Computed values

gaseous CrO2Br2 by PBE0-D3(BJ) => Cr-O bond distance, center to ligand 1.537 Å, Cr-Br bond distance, center to ligand 2.249 Å, intrinsic atomic orbital partial charge on the central chromium 1.24 e, net atomic charge of the central chromium atom by Bader partitioning 1.91 e